compound	symmetry	theory	calculated direct gap E_g,dir [eV]
SiGe	P-6m2	PBEsol0	1.734